## CdHg3Te4 in P-43m
PBE+D3 results
E_mix (ref. HgTe and CdTe, both F-43m): 3.006 meV/atom